| Crystal | Space group | Functional | Volume [Å^3/atom] |
|---|---|---|---|
| tetragonal SrCuBiTe | P4/nmm | PBE | 28 |
| hexagonal LiNiN | P-6m2 | PBEsol | 12 |
| orthorhombic CuTl2AlP2 | Ibam | r²SCAN+rVV10 | 21 |
| cubic TiCu2Zn | Fm-3m | r²SCAN+rVV10 | 13 |